Calculated properties

An F atom (bonded to O of the surface) of reacted F2 (split into F (on Si) and FHO (with OH from the slab, with no bond to the surface)) on amorphous SiO2 with 4.1 OH per nm² (coverage 0.69 per nm²) was studied in r2SCAN+rVV10 (remark: one small patch, and a learned potential made the glass; the surface is metastable, as it has a lower form; other products may be lower), where its F–O(surf) bond length equals 1.43 Å and its vertical position with respect to the top non-H surface atom prior to adsorption equals -1.3 Å.